Q: What does PBEsol ΔSCF on r2SCAN+rVV10 geometries give for an Al atom (in C3H7AlO; bonded to O, and to 3 O of the surface) of the adsorbed product of the step O-H* + O-AlMe(OiPr)* → (O)2Al(OiPr)* + CH4 (earlier: AlMe2(OiPr) monomer binds at O-H and loses Me as CH4) on surface-hydroxylated (0001) α-Al$_2$O$_3$ (areal density of bridging OH = 15.3 nm⁻²) (at a coverage of 0.73/nm²) (remark: not checked against measurements; the product may have lower forms)?
A: The Al 2p3/2 CLS (ref. Al bonded to O and 2 C in gas-phase DMAI) is -2.17 eV.